DFT results

compound & symmetry & method & result \\
\hline
MoPd$_{6}$Pt$_{2}$ & C2/m, No. 12 & r2SCAN & E$_{form}$ -0.14 eV/atom \\
Na$_{3}$Y$_{3}$MoO$_{8}$ & C2/m, No. 12 & r2SCAN+U shifted to the HSE06 gap & RI (long-wavelength limit) 1.91; electronic dielectric constant 3.63; real refractive index (589 nm) 1.96; long-wavelength birefringence 0.164; birefringence at 589 nm 0.183; energy at which direct absorption first reaches 1 per micrometre 3.67 eV \\